Calculations on xenon (Xe) (Fm-3m, no. 225) (at 4 gigapascals) with r²SCAN+rVV10 yield an electron effective mass of 0.44 m_0.
With r²SCAN+D3(BJ), we obtain for C18H10Cl2O2S2 (P-1, no. 2) (at 3 gigapascals) (remark: doubtful) an electron effective mass of 4.51 m_0.
Calculations on AgSbS16F6 (C2/c, no. 15) with DFT (LDA) yield an electron effective mass of 2.64 m_0.
Calculations on ICl3 (P-1) (at 1 GPa) with DFT (LDA) (remark: doubtful) yield an electron effective mass of 0.56 m_0.